Q: What does SevenNet-0 (machine-learned potential) give for TiTaCSi in R3m?
A: The formation energy is -0.77 eV per atom.

Q: What does MACE-MPA-0 (machine-learned potential) give for Co9Ta2W in R3m, no. 160?
A: The formation energy is -0.18 eV per atom.

Task: estimate the PBE+U result for EuGa3Ir2 in Cmcm, no. 63.
Answer: formation energy -0.56 eV per atom

Task: estimate the r²SCAN result for ordered Ga0.5Al0.5N in P3m1, no. 156.
Answer: formation energy -1.18 eV per atom

Task: estimate the WC result for SeTa3Te2 in P-6m2, no. 187 (remark: doubtful: it includes the strain energy of another functional's geometry).
Answer: formation energy -0.01 eV per atom

Task: estimate the SCAN result for ordered WGe0.5Si1.5 in Aem2, no. 39 (remark: doubtful: it includes the strain energy of another functional's geometry).
Answer: formation energy -0.17 eV per atom

Task: estimate the GGA-PBE result for B2TaTi in R-3m, no. 166.
Answer: formation energy -0.52 eV per atom

Q: What does MACE-MPA-0 (machine-learned potential) give for O6Pb2TiZr in P4mm, no. 99?
A: The formation energy is -2.53 eV per atom.